Calculated properties

r²SCAN predicts that neutral Vac_{C} (next to 2 Hf, 3 Ta and 1 V) in C4 Hf1 Ta4 V1 [P2/m] (30 atoms per supercell) has a mean outward relaxation of the nearest neighbours around the defect of 0.043 Å and a maximum displacement of a host atom from its unrelaxed position of 0.154 Å. MACE-MPA-0 (machine-learned potential) predicts that Cu1 Mn2 Ni2 Pd1 [I4/mmm] has a bulk elastic modulus of 151 GPa. r²SCAN predicts that a (010) film of Au3In2Sn (about 8 Å thick (on the ordered crystal's own axes), with Bi for the outermost In) (remark: doubtful) has a density of states within about 0.2 eV of the Fermi energy of 0.311 states/eV per atom. GGA-PBEsol predicts that a (100)-oriented surface of Ga4 In1 P4 Sb1 [Imm2] (film thickness 4.0 Å) has a specific surface energy of 0.56 J m-2. HSE06 gives Ga1 Ir2 Ti8 [C2/m] (remark: doubtful: it includes the strain energy of another functional's geometry) an E_f of -0.53 eV atom⁻¹. MACE-MPA-0 (machine-learned potential) gives C1 Si4 [I4₁/amd] (remark: doubtful: it relaxed to a cell whose proportions differ from the given one's by over 8%) an E_f of 0.19 eV atom⁻¹. PBEsol+DMFT gives Cl1 Fe1 O4 W1 [P4/nmm] (remark: not the ground state) a maximum dynamically screened moment of a d shell in the paramagnetic state of 4.669 μB and a maximum instantaneous local moment of a d shell of 4.701 μB. N12 predicts that a (11-20)-oriented surface of Ni5 Pd1 [P-6m2] (film thickness 5.1 Å) has a workfunction of 4.31 eV. rVV10 gives Hf3S2SeTe3 [P31m] a density of states within about 0.4 eV of the Fermi energy of 0.239 states/eV per atom. GGA-PBEsol predicts that C4 Hf1 Mo1 Ti2 [C2/m] has an E_f of -0.73 eV atom⁻¹. HSE06 predicts that a (010)-oriented surface of Au1 Ni3 Sn3 [Cm] (film thickness 6.0 Å) has a computed electronic band gap of 0.00 eV. GGA-PBEsol predicts that neutral V_{O} (site 1 of 2) in Ba2 Mn1 O6 Re1 [I4/mmm] (30 atoms per supercell) (remark: doubtful) has a mean outward relaxation of the nearest neighbours around the defect of 0.044 Å and a maximum displacement of a host atom from its unrelaxed position of 0.191 Å. MACE-MPA-0 (machine-learned potential) predicts that neutral V_{Co} (next to 6 Co, 1 Ni and 5 Pd) in Co5 Ni3 Pd4 [Cm] (36-atom cell, chemical potentials of the pure elements) has a formation energy E_f of 1.15 eV. HSE06 gives a (100)-oriented surface of Ge1 Sc2 Te4 [I-4m2] (film thickness 11.6 Å) a specific surface energy of 0.18 J m-2. SCAN+rVV10 gives Ag4 Ba1 S4 Se4 Sn2 Sr1 [P2] (remark: doubtful: it includes the strain energy of another functional's geometry) an energy relative to the composition-weighted average of BaAg₂SnS₂Se₂ and SrAg₂SnS₂Se₂ in their C2 forms of -1.190 meV/atom. HISS gives a (001) film of Au3Ag6In2 (about 10 Å thick (on the ordered crystal's own axes), with Co for the outermost Ag) a net spin moment of 0.35 Bohr magnetons per atom. PET-OMat-S (machine-learned potential) gives Pb2 S1 Se1 [Cmmm] a bulk elastic modulus of 48 GPa. GGA-PBEsol predicts that a (010)-oriented surface of Ga2 Mg1 Zn6 [Immm] (film thickness 11.1 Å) has a specific surface energy of 1.01 J m-2. HSE06 gives O2 Sr1 [Cmcm] a computed max. energy gap near EF of 4.449 eV and a computed HOMO-LUMO gap of 4.449 eV. GGA-PBEsol gives In3 Mg1 Pr1 Pt1 [Pmma] a net spin moment of 0.39 Bohr magnetons per atom. r2SCAN+rVV10 predicts that Au1 S2 Sc1 Se1 Sn1 [Cmcm] has a computed max. energy gap near EF of 0.367 eV and a computed HOMO-LUMO gap of 0.367 eV. GGA-PBEsol gives a (11-20)-oriented surface of Mo1 N2 Zn1 [P6₃/mmc] (film thickness 4.3 Å) a workfunction of 4.12 eV. TM gives Sn substituting for Al (next to 7 Ag and 5 Al) in Ag5Al7 [P2/m] (1 in 14) (remark: doubtful: it includes the strain energy of another functional's geometry) a substitution energy of 0.23 eV. HSE06 gives Ga substituting for Cu (site 1 of 2) in Cu3AsS4 [Pmn21] (1 in 12) (remark: doubtful: the cell isn't fully relaxed) a computed max. energy gap near EF of 0.932 eV and a computed HOMO-LUMO gap of 0.932 eV. Measurements on undoped Cu3AsS4 (enargite, Pmn21) find a band gap of 1.28 eV.